{"formula": "LiAlNi4Se8", "sg": "F-43m, #216", "xc": "revPBE", "enthalpy of formation [eV/atom]": -0.34}
{"formula": "TiHfS3Se", "sg": "P3m1, #156", "xc": "LDA", "remark": "doubtful: it includes the strain energy of another functional's geometry", "enthalpy of formation [eV/atom]": -1.59}